DFT results

Tl3CdBr6 [P2_1/c] was studied in r2SCAN+rVV10, where its average volume of thallium atoms by Bader partitioning equals 28.7 Å³, its average volume of cadmium atoms by Bader partitioning equals 16.9 Å³ and its average volume of bromine atoms by Bader partitioning equals 35.8 Å³.

Within r2SCAN meta-GGA, Ca2SmTaO6 [Pc] (remark: 4f levels left out) is found to have a calculated bandgap of 4.92 eV.

LaYO2(CN2) [P3m1] was studied in r2SCAN meta-GGA, where its incompressibility K equals 115 GPa.

C12A7 [I-4] was studied in r2SCAN meta-GGA, where its shear elastic modulus equals 53.7 GPa, its E-modulus equals 138 GPa, its Poisson coefficient equals 0.28, its volumetric mass density equals 2.69 g/cm³, its incompressibility K equals 105 GPa and its universal anisotropy index (5G_V/G_R + K_V/K_R − 6) equals 0.03. Experimentally, Ca12Al14O33 (I-43d) has a density of 2.69 g/cm³.